Task: estimate the RPBE//rev-vdW-DF2 result for the (201) face of IrSi in Pnma, #62 (outer planes as cut: Ir/Si/Si/Ir at depths of 0.0/0.4/0.7/1.1 Å, axes: 5.6 × 3.3 × 6.3 Å) (remark: not checked against measurements).
Answer: specific surface energy 2.12 J m⁻²

Task: estimate the one-shot HSE06 on r2SCAN+rVV10 orbitals and geometries result for a slab model of the tetragonal ZrO2 (112) surface (P42/nmc, free-standing, 8 cation layers) (1 oxygen per 37 Å² of each face exchanged for 2 fluorine apiece, indices for lattice parameters 3.6, 3.6 and 5.2 Å) (remark: not checked against measurements; it may have no barrier to the lower form; only metastable).
Answer: specific surface energy (mean of both faces, relative to the crystal and free HF and H2O at 0 K) 0.22 J m⁻², formation energy relative to bulk monoclinic P21/c and gas-phase HF and H2O at 0 K 161.0 meV per cation, substitution energy per O replaced with 2 F, relative to the clean slab, with HF as reactant and H2O as by-product (negative if exothermic) -3.191 eV and ionisation energy minus that of the adsorbate-free film (taken from the bulk valence band edge, mean of both sides) 2.54 eV

Task: estimate the HSE06 on r2SCAN+rVV10 geometries result for a free-standing (010) film of 6 cation layers cut from polar orthorhombic (Pca21) Hf0.5Zr0.5O2 (polar axis c, Hf and Zr in alternate planes, at +3% biaxial strain, bare) (remark: not checked against measurements).
Answer: specific surface energy (mean of both faces, relative to the equally strained crystal) 1.69 J m⁻², excess energy over the strain-free bulk monoclinic polymorph (P21/c) 628.5 meV per cation, energy of the bulk counterpart under the same strain above the strain-free bulk P21/c phase 132.9 meV per cation and size of the vacuum-level shift from one face to the other 0.00 eV

Task: estimate the one-shot HSE06 on r2SCAN+rVV10 orbitals and geometries result for a free-standing (100) film of 5 cation layers cut from non-polar orthorhombic (Pbcn) HfO2 (indexed on a 4.9 × 5.7 × 5.2 Å cell, bare) (remark: not checked against measurements).
Answer: specific surface energy (mean of both faces) 1.95 J m⁻², energy above the bulk monoclinic (P21/c) polymorph 788.1 meV per cation and E(parent bulk) − E(monoclinic P21/c bulk) 65.4 meV per cation

Task: estimate the HSE06 on r2SCAN+rVV10 geometries result for a free-standing wurtzite (P6_3mc) ZnO(10-10) slab with 3 cation layers (uncovered surfaces) (remark: not checked against measurements).
Answer: specific surface energy (mean of both faces) 1.00 J m⁻², energy relative to bulk wurtzite (P63mc) 348.1 meV per cation and size of the vacuum-level shift from one face to the other 0.01 eV

Q: What does HSE06 on r2SCAN+rVV10 geometries give for I41/amd TiO2 (anatase) as a freestanding (112) slab 6 cation layers thick (O-to-N exchange at 3:2, 1× per face per 29 Å² cell) (remark: not checked against measurements)?
A: The specific surface energy (mean of both faces, relative to the crystal and free NH3 and H2O at 0 K) is 3.62 J m⁻², the reaction energy ΔE of the bare slab with NH3, giving off H2O, per 3 O removed and 2 N incorporated (ΔE < 0 favourable) is 5.003 eV, the size of the vacuum-level shift from one face to the other is 0.00 eV and the ionisation energy minus that of the adsorbate-free film (taken from the bulk valence band edge, mean of both sides) is -1.16 eV.